compound & space group & method & bandwidth of hyperbolic dispersion [eV] & ⟨ε2^inter⟩ (800–2500 nm) \\
\hline
Pd6CuAl5 & Immm & r2SCAN & 0.00 & 9.3 \\
La2ScPt4Ga3 & P-4m2, No. 115 & r2SCAN & 0.00 & 40 \\
Y3Ir2Zn9 & Immm, No. 71 & r2SCAN & 0.00 & 46 \\
Ca4AuIn3 & P4/mmm, No. 123 & r2SCAN & 0.00 & 22 \\
WPt3Zn2 & P4/mmm, No. 123 & r2SCAN & 0.00 & 34 \\
Sc2AsTe & R-3m, No. 166 & r2SCAN & 0.36 & 4.8 \\
MnNi2Ga2 & P-3m1, No. 164 & r2SCAN & 0.00 & 23 \\
Ca4Al3Sn & Pmm2 & r2SCAN & 0.12 & 19 \\
YCoNiSi2 & I-4m2 & r2SCAN & 0.00 & 23 \\
La2PdZn3Ga4 & P-4m2, No. 115 & r2SCAN & 0.00 & 33 \\
Mg8Au2Al & Imm2, No. 44 & r2SCAN & 0.00 & 35 \\
MnFe2 & I41/amd & r2SCAN & 0.00 & 61 \\